crystal, case, theory, remark, ΔE‡ relative to the separated reactants [eV]
clean W(110), "reaction Hf(NO3)4 → HfN4O12* (with its ring open) at a full inhibitor layer of acetic acid (bound by AcOH → C2H3O2* + ½ H2; 7.4 per nm²), 1.48 nm² surface unit cell", r2SCAN+rVV10, "not checked against measurements; its electronic state is in doubt; other bonds change too; the inhibitors move aside, over an unknown barrier; the top may be a constrained point on the way into the layer", 0.56